DFT results

We ran RPBE on rescaled r²SCAN geometries on cleavage fracture on a (111) plane decorated with Sn_Au substitutional defects in Au (space group Fm-3m, No. 225) (1 Sn per 4 primitive in-plane unit cells (planar density 3.39 × 10¹⁴ cm⁻²), electrically neutral cell, fracture plane between layers initially 2.38 Å apart) (remark: not checked against measurements) and found that its change in work of separation per Sn solute atom vs. the undoped crystal, without surface relaxation is -0.54 eV, its σ_max of the rigid traction–separation curve (estimated at the r²SCAN peak position) is 7.28 GPa and its relative change in cohesive strength vs. the pure crystal (estimated at the r2SCAN peak-stress separation) is -25.4 %.